First-principles data

Q: What does PBE give for a sheet of GaS (gallium monosulfide)?
A: The ionization potential (IP) is 6.27 eV.